{"formula": "L12 TiPd3", "sg": "Pm-3m", "case": "Ta substituting for Ti, 1 in 8", "xc": "MACE-MPA-0 (machine-learned potential)", "substitution energy E_sub [eV]": 0.99}
{"formula": "LuB2C", "sg": "Pbam", "case": "N substituting for C, 1 in 8", "xc": "GGA-PBEsol", "substitution energy E_sub [eV]": -0.86}
{"formula": "cubic Hf3N4", "sg": "I-43d", "case": "Ir substituting for Hf, 1 in 12", "xc": "r²SCAN+rVV10", "substitution energy E_sub [eV]": 7.54}
{"formula": "tetragonal Al4MoTi", "sg": "I-4m2, #119", "case": "manganese substituting for molybdenum (MnMo), 1 out of 4", "xc": "MACE-MPA-0 (machine-learned potential)", "substitution energy E_sub [eV]": -0.19}
{"formula": "orthorhombic BC3K2N3", "sg": "Fdd2, #43", "case": "germanium substituting for nitrogen (GeN) (5-fold site), 1 out of 12", "xc": "optB88-vdW", "remark": "doubtful: it includes the strain energy of another functional's geometry", "substitution energy E_sub [eV]": 3.77}
{"formula": "hexagonal NbSe2", "sg": "P63/mmc, #194", "case": "hafnium substituting for niobium (HfNb) (site 1 of 2), 1 out of 12", "xc": "r²SCAN+rVV10+SOC", "remark": "doubtful: it includes the strain energy of another functional's geometry", "substitution energy E_sub [eV]": -1.27}
{"formula": "rhombohedral As2BaLi4", "sg": "R-3m, #166", "case": "tellurium substituting for arsenic (TeAs), 1 out of 14", "xc": "HSE06 hybrid DFT", "substitution energy E_sub [eV]": -0.17}
{"formula": "orthorhombic Mg3O8V2", "sg": "Cmce, #64", "case": "bismuth substituting for magnesium (Bi_{Mg}) (site 2 of 2), 1 out of 6", "xc": "r²SCAN+D3(BJ)", "substitution energy E_sub [eV]": 6.04}
{"formula": "rhombohedral AlO6Pb2Ta", "sg": "R-3, #148", "case": "zinc substituting for aluminum (ZnAl), 1 out of 4", "xc": "r2SCAN meta-GGA", "substitution energy E_sub [eV]": 6.19}
{"formula": "hexagonal GaInPd2", "sg": "P63/mmc, #194", "case": "cadmium substituting for indium (CdIn), 1 out of 8", "xc": "SevenNet-l3i5 (machine-learned potential)", "substitution energy E_sub [eV]": 0.34}
{"formula": "orthorhombic Ag3Al4AuSr2", "sg": "C222, #21", "case": "tin substituting for aluminum (SnAl) (site 2 of 3), 1 out of 12", "xc": "r2SCAN meta-GGA", "substitution energy E_sub [eV]": -0.23}
{"formula": "monoclinic IrSi2Ti2", "sg": "C2/m, #12", "case": "ruthenium substituting for iridium (RuIr), 1 out of 6", "xc": "PET-OMat-S (machine-learned potential)", "substitution energy E_sub [eV]": 0.47}
{"formula": "tetragonal AsPd4Sn3Sr2", "sg": "P-4m2, #115", "case": "gold substituting for palladium (AuPd) (site 3 of 3), 1 out of 16", "xc": "BEEF-vdW", "remark": "doubtful: it includes the strain energy of another functional's geometry", "substitution energy E_sub [eV]": 0.44}
{"formula": "tetragonal InMnPd6", "sg": "P4/mmm, #123", "case": "lead substituting for indium (PbIn), 1 out of 4", "xc": "HSE06 hybrid DFT", "substitution energy E_sub [eV]": 0.55}
{"formula": "hexagonal Ir3Ru", "sg": "P-6m2, #187", "case": "copper substituting for iridium (CuIr) (next to 12 Ir), 1 out of 27", "xc": "GGA-PBEsol", "remark": "doubtful", "substitution energy E_sub [eV]": 0.39}
{"formula": "triclinic Bi2Br7Cs", "sg": "P-1, #2", "case": "lead substituting for bismuth (PbBi) (site 2 of 2), 1 out of 8", "xc": "DFT-LDA", "remark": "doubtful: it includes the strain energy of another functional's geometry", "substitution energy E_sub [eV]": 0.58}
{"formula": "monoclinic Al7As5GaP3", "sg": "Pm, #6", "case": "cadmium substituting for aluminum (CdAl) (site 6 of 7), 1 out of 14", "xc": "r2SCAN meta-GGA", "substitution energy E_sub [eV]": 1.84}
{"formula": "monoclinic As3Ga2In4P3", "sg": "Pm, #6", "case": "zinc substituting for gallium (ZnGa) (next to 1 As and 3 P), 1 out of 4", "xc": "GGA-PBEsol", "substitution energy E_sub [eV]": 0.56}
{"formula": "monoclinic Al3Ga2P5", "sg": "C2, #5", "case": "germanium substituting for aluminum (GeAl) (site 2 of 2), 1 out of 9", "xc": "HSE06 hybrid DFT", "remark": "doubtful: it includes the strain energy of another functional's geometry", "substitution energy E_sub [eV]": 2.52}
{"formula": "orthorhombic S2Se6TaW3", "sg": "Pmm2, #25", "case": "chlorine substituting for selenium (ClSe) (site 1 of 3), 1 out of 12", "xc": "HSE06 hybrid DFT", "remark": "doubtful: it includes the strain energy of another functional's geometry", "substitution energy E_sub [eV]": 0.65}
{"formula": "monoclinic PbSSeSn", "sg": "P21/m, #11", "case": "bromine substituting for selenium (BrSe), 1 out of 8", "xc": "GGA-PBEsol", "substitution energy E_sub [eV]": -0.02}
{"formula": "rhombohedral As4S3SiY8", "sg": "R-3m, #166", "case": "antimony substituting for arsenic (SbAs) (site 1 of 2), 1 out of 8", "xc": "r²SCAN+D3(BJ)", "substitution energy E_sub [eV]": 1.21}
{"formula": "rhombohedral BaGeRhSr", "sg": "R3m, #160", "case": "calcium substituting for strontium (CaSr), 1 out of 7", "xc": "rev-vdW-DF2", "remark": "doubtful: it includes the strain energy of another functional's geometry", "substitution energy E_sub [eV]": -0.02}
{"formula": "HfTa2Nb3C6", "sg": "P3m1", "case": "N substituting for C (site 5 of 6), 1 in 24", "xc": "r2SCAN meta-GGA", "remark": "doubtful", "substitution energy E_sub [eV]": -1.04}